Computed values

HSE06 gives cubic Fr₂NaYCl₆ (Fm3̄m, No. 225) a calculated Eg of 6.53 eV.
r2SCAN predicts that 2H delafossite CuInO₂ has an elastic constant C11 of 190 GPa, an elastic constant C12 of 81.0 GPa, an elastic constant C13 of 110 GPa, an elastic constant C33 of 349 GPa and an elastic constant C44 of 19.0 GPa.
r2SCAN predicts that tetragonal BaPd₂GeAs (I4/mmm, No. 139) has an interband imaginary permittivity ε″ at 3 eV of 6.9 and an interband imaginary permittivity ε″ at 5 eV of 6.8.
r2SCAN gives tetragonal CeIrPtSi₂ (P4/nmm, No. 129) a number of electrons in occupied 5d states per Pt atom of 8.9, a mean energy of the filled platinum 5d states measured from the Fermi level of -4.71 eV, a number of electrons in occupied 3p states per Si atom of 2.7 and a mean energy of the filled silicon 3p states measured from the Fermi level of -4.19 eV.
r2SCAN predicts that Ca(SCN)2 (C2/c) has a mean Bader effective charge QB of Ca of 1.64 e, a mean Bader effective charge QB of C of 0.53 e, a mean Bader effective charge QB of N of -1.50 e and a mean Bader effective charge QB of S of 0.15 e.
r²SCAN+rVV10 gives orthorhombic Rb₂Li₄BiSb (Pmm2, No. 25) a Sb quadrupolar coupling constant CQ (absolute value) of 95.0 MHz and a highest ν_NQR(Sb) of 27.9 MHz.
r2SCAN gives Sc2Pt7Al12 (P-6) a number of electrons in occupied 3d states per Sc atom of 1.7, a mean energy of the filled scandium 3d states measured from the Fermi level of -2.29 eV, a number of electrons in occupied 5d states per Pt atom of 9.0, a mean energy of the filled platinum 5d states measured from the Fermi level of -4.44 eV, a number of electrons in occupied 3p states per Al atom of 2.2 and a mean energy of the filled aluminum 3p states measured from the Fermi level of -4.29 eV.
r²SCAN+rVV10 predicts that tetragonal AgAlSiSe₄ (I4̄, No. 82) has an electron band mass of 0.28 m_e.